Calculated properties

Calculations on adsorbed AlH(N(CH₃)₂)2 on NiAl(100) with Al termination with r2SCAN+rVV10//rev-vdW-DF2 (remark: the same calculation in rev-vdW-DF2 missed its lab check on binding energies) yield a Gibbs free energy change on adsorption (harmonic) at 200 °C and 10 Pa of -2.12 eV, a Gibbs free energy change on adsorption (harmonic) at 300 °C and 10 Pa of -1.80 eV and a Gibbs free energy change on adsorption (harmonic) at 400 °C and 10 Pa of -1.49 eV.
With r2SCAN+rVV10//rev-vdW-DF2, we obtain for adsorbed CH₃CH₂CHCH₂ on Rh(100) (remark: the same calculation in rev-vdW-DF2 missed its lab check on binding energies) a Gibbs free energy change on adsorption (harmonic) at 200 °C and 10 Pa of -0.58 eV, a Gibbs free energy change on adsorption (harmonic) at 300 °C and 10 Pa of -0.31 eV and a Gibbs free energy change on adsorption (harmonic) at 400 °C and 10 Pa of -0.05 eV.
Calculations on adsorbed IrF₅ on Ir(100) with r2SCAN+rVV10//rev-vdW-DF2 (remark: the same calculation in rev-vdW-DF2 missed its lab check on binding energies) yield a Gibbs free energy change on adsorption (harmonic) at 200 °C and 10 Pa of -3.29 eV, a Gibbs free energy change on adsorption (harmonic) at 300 °C and 10 Pa of -2.99 eV and a Gibbs free energy change on adsorption (harmonic) at 400 °C and 10 Pa of -2.70 eV.
Calculations on cyclo[CH2CH2CH2CH2CH2] adsorbed on Si/Ti-terminated C54-TiSi2(131) (axes a < b < c) with optB88-vdW//rev-vdW-DF2 (remark: the same calculation in rev-vdW-DF2 missed its lab check on binding energies) yield a Gibbs free energy change on adsorption (harmonic) at 200 °C and 10 Pa of 0.42 eV, a Gibbs free energy change on adsorption (harmonic) at 300 °C and 10 Pa of 0.68 eV and a Gibbs free energy change on adsorption (harmonic) at 400 °C and 10 Pa of 0.93 eV.
With optB88-vdW//rev-vdW-DF2, we obtain for AlH₂(CH₂CHCH₂)/Ni₂Al₃(10-11) (Al-terminated) (remark: the same calculation in rev-vdW-DF2 missed its lab check on binding energies) a Gibbs free energy change on adsorption (harmonic) at 200 °C and 10 Pa of -1.17 eV, a Gibbs free energy change on adsorption (harmonic) at 300 °C and 10 Pa of -0.87 eV and a Gibbs free energy change on adsorption (harmonic) at 400 °C and 10 Pa of -0.56 eV.
Calculations on AlH(CH3)I adsorbed on Al/Cu-terminated η2-CuAl(001) (axes b < c < a) with rev-vdW-DF2 (remark: this method missed its lab check on binding energies) yield a Gibbs free energy change on adsorption (harmonic) at 200 °C and 10 Pa of -0.81 eV, a Gibbs free energy change on adsorption (harmonic) at 300 °C and 10 Pa of -0.53 eV and a Gibbs free energy change on adsorption (harmonic) at 400 °C and 10 Pa of -0.26 eV.
Calculations on AlH(CH3)Cl adsorbed on Al/Ru-terminated RuAl(110) with rev-vdW-DF2 (remark: this method missed its lab check on binding energies) yield a Gibbs free energy change on adsorption (harmonic) at 200 °C and 10 Pa of -1.61 eV, a Gibbs free energy change on adsorption (harmonic) at 300 °C and 10 Pa of -1.35 eV and a Gibbs free energy change on adsorption (harmonic) at 400 °C and 10 Pa of -1.09 eV.
With optB88-vdW//rev-vdW-DF2, we obtain for cyclo[C(CH2)CHCHCHCH] adsorbed on Si-terminated ZrSi2(021) (axes c < a < b) (remark: the same calculation in rev-vdW-DF2 missed its lab check on binding energies) a Gibbs free energy change on adsorption (harmonic) at 200 °C and 10 Pa of -0.91 eV, a Gibbs free energy change on adsorption (harmonic) at 300 °C and 10 Pa of -0.63 eV and a Gibbs free energy change on adsorption (harmonic) at 400 °C and 10 Pa of -0.35 eV.
With RPBE//rev-vdW-DF2, we obtain for SiH₃Br adsorbed on the (010) surface of ScSi with mixed Sc/Si termination (lattice parameters c < a < b) (remark: the same calculation in rev-vdW-DF2 missed its lab check on binding energies; some starts fell apart, so it may be short-lived) a Gibbs free energy change on adsorption (harmonic) at 200 °C and 10 Pa of 0.21 eV, a Gibbs free energy change on adsorption (harmonic) at 300 °C and 10 Pa of 0.46 eV and a Gibbs free energy change on adsorption (harmonic) at 400 °C and 10 Pa of 0.70 eV.
Calculations on SiF₃I(ads) on CoSi₂(110) with Co/Si termination with rev-vdW-DF2 (remark: this method missed its lab check on binding energies) yield a Gibbs free energy change on adsorption (harmonic) at 200 °C and 10 Pa of 0.72 eV, a Gibbs free energy change on adsorption (harmonic) at 300 °C and 10 Pa of 0.96 eV and a Gibbs free energy change on adsorption (harmonic) at 400 °C and 10 Pa of 1.20 eV.